DFT results

Q: What does HSE06 hybrid DFT give for a V_W+H_ad defect complex in freestanding 2H-WS2 (monolayer) (remark: such sites, shapes and spins missed their lab check)?
A: The nearest-neighbor distance of the H atom (to S) in the -2 charge state is 1.35 Å, the h_H above the outer atomic plane (q = -2) is 1.05 Å and the Bader net charge on hydrogen in charge state -2 is -0.03 e.